{"formula": "MoRu7", "sg": "P-6m2", "xc": "r2SCAN meta-GGA", "bulk modulus B [GPa]": 329}
{"formula": "CdHCl3", "sg": "P21/m", "xc": "r²SCAN+rVV10", "bulk modulus B [GPa]": 18}
{"formula": "tephroite (Mn2O4Si)", "xc": "r2SCAN meta-GGA", "bulk modulus B [GPa]": 130, "measured": "bulk modulus 128.9 GPa (300 K, adiabatic, isotropic average)"}
{"formula": "Ga2Sc3Tc", "sg": "P-3m1", "xc": "r2SCAN meta-GGA", "bulk modulus B [GPa]": 108}